{"compound": "alpha-arsenic triselenide", "system": "substitutional In on the As site (In_As), Wyckoff position 4e, coordinated by 3 Se at 2.42 Å on average", "method": "r2SCAN+rVV10", "distance from the In atom to its nearest neighbour, Se (charge 0) [Å]": 2.56, "displacement of the In atom from the lattice site (charge 0) [Å]": 0.39, "distance from the In atom to its nearest neighbour, Se (charge -1) [Å]": 2.64, "displacement of the In atom from the lattice site (charge -1) [Å]": 0.11, "distance from the In atom to its nearest neighbour, Se (charge -2) [Å]": 2.76, "displacement of the In atom from the lattice site (charge -2) [Å]": 0.48}